DFT results

| Formula | System | Theory | Remark | Result |
|---|---|---|---|---|
| gas-phase dissociative electron attachment e⁻ + Mo(EtCp)H2 → MoH2⁻ + EtCp | - | ωB97M-V//ωB97X-D3(BJ) | not checked against measurements | thermochemical threshold energy at 0 K 2.48 eV |
| bare (100) face of W | one impact of a neutral 15 eV He atom, incident along the normal, on a line that passes 1.87 Å from W at the top and 1.94 Å from W at the top, slab at 0 K, at the moment of the greatest force on the projectile | r2SCAN meta-GGA | not checked against measurements; one trajectory, not a mean | potential energy (relative to the slab at rest and the projectile far away) 14.26 eV |
| gas-phase reaction Zr(CH3)2Cp2 → Zr(CH3)2Cp + Cp | - | a collision-limit estimate on r²SCAN-D4//PBE0-D3(BJ) with Lindemann falloff | not checked against measurements | log10 of an upper bound on the rate constant in s⁻¹ (300 °C, in 100 Pa of N2) -14.9 |
| the reaction MoO2(NH2)Br* + H* → MoO2(NH2)* + HBr* on Mo/N-terminated β-Mo2N(001) | - | harmonic transition-state theory on RPBE//rev-vdW-DF2 | the program warned about an electronic state; probably too high; no saddle, and the path may rise further | log10 of the forward rate constant in s⁻¹ (200 °C, per site at unit coverages) -9.8; log10 of the forward rate constant in s⁻¹ (300 °C, per site at unit coverages) -5.5; log10 of the forward rate constant in s⁻¹ (400 °C, per site at unit coverages) -2.5 |
| BaTiO3 (perovskite, 8 f.u.) with Y-for-Ti substitution (×2) and O vacancy (×1) | lowest-energy configuration found, zero stress, space group P1 | r²SCAN+rVV10 | not checked against measurements | mean bond length of Ba 2.883 Å; shortest bond of Ba 2.730 Å; effective coordination number of Ba 11.0; largest displacement of Ba from its ideal site 0.21 Å; mean bond length of Y 2.234 Å; shortest bond of Y 2.196 Å |
| bare Mo(110) slab | reaction Mo(cht)(CO)3 → Mo(cht)(CO)2* + CO* (Mo(cht)(CO)3 = tricarbonyl(cycloheptatriene)molybdenum) at a full inhibitor layer of bis(dimethylamino)dimethylsilane (bound by SiMe2(NMe2)2 → SiC6H17N2* + ½ H2; 2.0 per nm²), supercell area 1.54 nm², p_gas = 10 Pa | transition-state theory on r²SCAN+rVV10 | not checked against measurements; from a constrained structure, not a true saddle; the inhibitors move aside, over an unknown barrier; the rate leaves out the wait in a deeper state, so may be far too fast; the top may be a constrained point on the way into the layer; with estimated vibrations | log10 of the net rate per site in s⁻¹, ignoring competing reactions (150 °C) -6.8; log10 of the net rate per site in s⁻¹, ignoring competing reactions (250 °C) -6.2; log10 of the net rate per site in s⁻¹, ignoring competing reactions (350 °C) -5.7 |
| gas-phase electron-impact dissociative ionization e + TaOF2 → TaOF⁺ + F + 2e | - | B2GP-PLYP-D3(BJ)//ωB97X-D3(BJ) | not checked against measurements | thermochemical threshold energy at 0 K 14.78 eV |
| fluorinated w-ZnO(10-10) (11.9 F/nm²) | ligand transfer F* + Sn(acac)2 → acac* + SnF(acac), which hands acac to a top Zn atom (originally bonded to 4 F and 1 O), 1.34 nm² surface cell | r²SCAN+rVV10 | not checked against measurements; the surface is metastable, as it has a lower form | adsorption energy before reaction (negative if bound) -1.69 eV; reaction energy (from the separated reactants to the adsorbed products, before desorption) -2.52 eV; reaction energy (from the separated reactants to the separated products, in the surface's lowest form found) -1.03 eV |